Calculated properties

tetragonal Co₂PtTi in No. 123, neutral Ti-site vacancy, 32-atom cell, from the pure elements
functional: r2SCAN meta-GGA
remark: doubtful: the cells may be in different spin or electronic states, so their differences needn't come from the stated change
formation energy: 1.2 eV

tetragonal SnTe₄Y₅ in No. 87, neutral Te-site vacancy, 30-atom cell, from the pure elements
functional: DFT-LDA
remark: doubtful: it includes the strain energy of another functional's geometry
formation energy: 4.3 eV

orthorhombic Al₂GaRu₃ in No. 65, neutral antisite Ga on the Al sublattice, 24-atom cell, from the pure elements
functional: PET-OMat-S (machine-learned potential)
formation energy: 0.7 eV

monoclinic CN₆Ti₇ in No. 12, neutral Ti-site vacancy (site 4 of 4), 42-atom cell, from the pure elements
functional: r2SCAN meta-GGA
formation energy: 3.2 eV

AlB2-type ytterbium diboride, neutral interstitial He atom, 54-atom cell, B-rich
functional: OFR2
remark: doubtful: it includes the strain energy of another functional's geometry
formation energy: 2.1 eV

rhombohedral Ga₄InPSb₄ in No. 160, neutral Ga interstitial, 30-atom cell, from the pure elements
functional: HSE06 hybrid DFT
remark: doubtful: it includes the strain energy of another functional's geometry
formation energy: 1.9 eV

orthorhombic ordered PbS₀.₆₂₅Se₀.₃₇₅ in No. 25, neutral Se interstitial, 32-atom cell, from the pure elements
functional: HSE06 hybrid DFT
remark: doubtful: it includes the strain energy of another functional's geometry
formation energy: 1.5 eV

hexagonal CoNi₆Pt in No. 187, neutral Ni-site vacancy (site 1 of 2), 24-atom cell, from the pure elements
functional: BEEF-vdW
remark: doubtful: it includes the strain energy of another functional's geometry
formation energy: 0.9 eV

cubic ordered Hf₀.₅Ti₀.₅Mn₂ in No. 216, neutral antisite Hf on the Ti sublattice, 24-atom cell, from the pure elements
functional: MS-B86bl
remark: doubtful: it includes the strain energy of another functional's geometry
formation energy: 0.0 eV

trigonal Co₂NiSi₅Ti in No. 156, neutral Si-site vacancy (site 5 of 5), 36-atom cell, from the pure elements
functional: r2SCAN meta-GGA
formation energy: 2.9 eV

cubic Mo₁₅Ta in No. 221, neutral Mo-site vacancy (site 2 of 4), 32-atom cell, Ta-rich
functional: r2SCAN+SOC
formation energy: 3.3 eV

tetragonal Cu₄GaLa₂Zn₃ in No. 115, neutral Ga interstitial, 30-atom cell, from the pure elements
functional: HSE06 hybrid DFT
remark: doubtful: it includes the strain energy of another functional's geometry
formation energy: 0.6 eV

tetragonal Ga₃InLa₂Ni₄ in No. 115, neutral La interstitial, 30-atom cell, from the pure elements
functional: r2SCAN meta-GGA
formation energy: 2.4 eV

monoclinic As₅SY₆ in No. 12, neutral S interstitial, 36-atom cell, from the pure elements
functional: SevenNet-0 (machine-learned potential)
formation energy: 1.2 eV

tetragonal CoPt₉Sn₂ in No. 123, neutral antisite Pt on the Sn sublattice, 24-atom cell, from the pure elements
functional: r2SCAN meta-GGA
remark: not the ground state
formation energy: 1.8 eV

trigonal AsAuCa in No. 157, neutral Au-site vacancy, 27-atom cell, from the pure elements
functional: HSE06 hybrid DFT
remark: doubtful: it includes the strain energy of another functional's geometry
formation energy: 0.6 eV

monoclinic AsFHfO₄ in No. 12, neutral F-site vacancy, 28-atom cell, from the pure elements
functional: r2SCAN meta-GGA
formation energy: 5.2 eV

monoclinic HfS₃TeZr in No. 10, neutral Hf interstitial, 24-atom cell, from the pure elements
functional: r2SCAN+D3(BJ)
remark: doubtful: it includes the strain energy of another functional's geometry
formation energy: -1.3 eV

tetragonal CoMoPt₁₄ in No. 123, neutral antisite Mo on the Pt sublattice (site 5 of 5), 32-atom cell, from the pure elements
functional: r2SCAN meta-GGA
formation energy: -0.9 eV

In2GaP2As in Pm, neutral Ga vacancy (next to 1 As and 3 P), 24-atom cell, from the pure elements
functional: r2SCAN+D3(BJ)
remark: doubtful: it includes the strain energy of another functional's geometry
formation energy: 4.4 eV

monoclinic AsNb₆P₇Ta₂ in No. 6, neutral P-site vacancy (site 2 of 7), 32-atom cell, from the pure elements
functional: r2SCAN meta-GGA
formation energy: 4.3 eV

monoclinic Al₂As₄Ba₂Mg in No. 12, neutral As-site vacancy (3-fold site), 36-atom cell, from the pure elements
functional: r2SCAN meta-GGA
formation energy: 3.5 eV

tetragonal Ge₂Ru₂Sc in No. 139, neutral Ge interstitial, 25-atom cell, from the pure elements
functional: r2SCAN meta-GGA
formation energy: 1.9 eV

triclinic AsGa₄In₃Sb₆ in No. 1, neutral In-site vacancy (site 3 of 3), 28-atom cell, from the pure elements
functional: DFT-LDA
remark: doubtful: it includes the strain energy of another functional's geometry
formation energy: 2.4 eV